Simulation summary

RbKCdO2 (space group I4mm)
functional: GGA-PBEsol
remark: without LO-TO splitting
highest-frequency Γ mode without LO–TO splitting: 634 cm⁻¹

SrCu2Se2 (space group P-3m1), (11-20) surface, 4.1 Å film
functional: WC
electron affinity χ: 2.7 eV

germanium monophosphide (GeP) (space group R3m, rhombohedral), 2D sheet, 2 layers
functional: PBEsol+D3
remark: doubtful
IP: 5.2 eV

HfZr5N3 (space group Cmmm), neutral Zr vacancy (site 4 of 4), 36-atom cell
functional: HSE06
DOS within ~0.4 eV of E$_{F}$: 0.424 states/eV per atom

CuAcTeO$_{6}$ (space group P312, trigonal)
functional: r²SCAN+D3(BJ)
remark: doubtful
hole effective mass m$_{h}$* harmonically averaged over directions: 4.996 m₀

BiInTi$_{4}$N$_{2}$ (space group P-6m2, hexagonal), (11-20) face, 8.0 Å film
functional: GGA-PBEsol
work function: 3.7 eV

GaAg$_{2}$SrSi (space group I4mm, tetragonal), (1 0 0) face, 6.7 Å film
functional: r²SCAN
surface formation energy: 1.0 J/m2

ZnCuAuRh (space group F-43m, cubic)
functional: r²SCAN
DOS within ~0.2 eV of E$_{F}$: 0.202 states/eV per atom
mean magnitude of the group velocity on the Fermi surface: 8.612 10⁵ m/s

ordered Si$_{0.5}$Sn$_{0.5}$ (space group Imm2, orthorhombic), neutral vacant silicon site ($\mathrm{Va_{Si}}$) (site 4 of 5), 30-atom cell
functional: r²SCAN
average outward breathing displacement of the defect's nearest neighbours: -0.356 Å
largest atomic shift in the host crystal: 0.518 Å

ordered Ta$_{0.25}$Nb$_{0.75}$C (space group Pm-3m, cubic), neutral vacant carbon site ($\mathrm{Va_{C}}$) (next to 4 Nb and 2 Ta), 32-atom cell, from the pure elements
functional: r²SCAN
remark: doubtful
E$_{form}$: 0.6 eV

Al$_{2}$Ga$_{5}$As$_{7}$ (space group Imm2, orthorhombic), neutral vacant gallium site ($\mathrm{Va_{Ga}}$) (site 1 of 3), 28-atom cell
functional: r²SCAN
average outward breathing displacement of the defect's nearest neighbours: -0.182 Å
largest atomic shift in the host crystal: 0.277 Å

Y$_{2}$SbTe (space group P4/mmm, tetragonal), (1 1 0) face, 15.3 Å film
functional: r²SCAN
work function: 3.2 eV

Ba2Sr7 (space group P-31m), neutral Ba-on-Sr antisite (next to 6 Ba and 6 Sr), 27-atom cell, Ba-rich
functional: GGA-PBEsol
E$_{form}$: 0.0 eV

PdRu$_{4}$Si$_{5}$ (space group P4/mmm, tetragonal)
functional: r²SCAN
cell volume per atom: 13 Å3/atom

LiB6C (space group Amm2), Be substituting for Li, 1 in 8
functional: GGA-PBEsol
energy of substitution: 2.3 eV

triiron tetraoxide (Fe$_{3}$O$_{4}$) (space group I4$_{1}$/amd, tetragonal), iron-site lithium ($\mathrm{Li_{Fe}}$) (4-fold site), 1 in 12
functional: HSE06
total spin magnetic moment of the cell: 53 Bohr magnetons
largest on-site spin moment: 4.150 Bohr magnetons